Computed values

| compound | case | method | cell volume per atom [Å^3/atom] |
|---|---|---|---|
| CsCl-type TiZn | biaxial ε$_{∥}$ = -0.8%, (001) plane | PBE | 15.4 |